{"compound": "diffusion of the O interstitial or interstitialcy along the (11-21) twin boundary in WC-type TaN", "method": "DFT-PBEsol", "remark": "not checked against measurements", "segregation energy referenced to the identical defect in bulk TaN (negative values favor segregation) [eV]": -1.36}